Crystal	Symmetry	System	Functional	Density of states within about 0.2 eV of the Fermi energy [states/eV per atom]
ordered Bi₂Se₀.₅Te₂.₅	Cm	4 GPa	r2SCAN+rVV10	0.038
Ti₃TaSi₄	Pmmm	uniaxially strained by -1% along [001]	PW91	0.585